First-principles data

PET-OMat-S (machine-learned potential) predicts that hexagonal BiCd2Cl (P-6m2, hexagonal) has a formation enthalpy of -0.4 eV per atom.
r²SCAN+D3(BJ) gives trigonal SSe3TiW (P3m1, trigonal) a formation enthalpy of -0.9 eV per atom.
PBEsol predicts that quaternary Heusler CoCrFeGa has a formation enthalpy of 0.1 eV per atom.
rev-vdW-DF2 gives Mo2S3Te (P-3m1) (P3m1 order with 5% unlike pairs) a formation enthalpy of -0.8 eV per atom.
LDA predicts that rhombohedral Cd5Hg2S7 (R3m, rhombohedral) has a formation enthalpy of -0.6 eV per atom.
PET-MAD-S 1.6 (machine-learned potential) gives orthorhombic CuSc (Cmcm, orthorhombic) a formation enthalpy of -0.3 eV per atom.
MACE-MPA-0 (machine-learned potential) predicts that tetragonal BaO6SrTi2 (P4/mmm, tetragonal) has a formation enthalpy of -3.3 eV per atom.
PBEsol gives BaPbSn2O6 (P4/mmm) a formation enthalpy of -1.9 eV per atom.
PBE gives hexagonal MoReTe4 (P-6m2, hexagonal) (remark: doubtful: it includes the strain energy of another functional's geometry) a formation enthalpy of 0.0 eV per atom.
LDA predicts that Zn2Hg2SeTe3 (Pm) has a formation enthalpy of -0.3 eV per atom.
WC gives Pb2ZrTiO6 (I4mm) (remark: doubtful: it includes the strain energy of another functional's geometry) a formation enthalpy of -2.4 eV per atom.
vdW-DF predicts that orthorhombic BrCrS (Pmmn, orthorhombic) has a formation enthalpy of -1.1 eV per atom.
PBE+U predicts that monoclinic AuFeO8V2 (P2_1/m, monoclinic) has a formation enthalpy of -1.7 eV per atom.
PBEsol gives rhombohedral BiGaSnTe4 (R3m, rhombohedral) (remark: doubtful: it includes the strain energy of another functional's geometry) a formation enthalpy of -0.3 eV per atom.
PBE+D3(BJ) gives trigonal AlAsGaSb (P3m1, trigonal) a formation enthalpy of -0.2 eV per atom.
rSCAN gives tetragonal O3W (P4/nmm, tetragonal) (remark: doubtful: it includes the strain energy of another functional's geometry) a formation enthalpy of -2.3 eV per atom. Experiment gives O3W (monoclinic, P21/c) a formation enthalpy of -842.7 kJ/mol (298 K).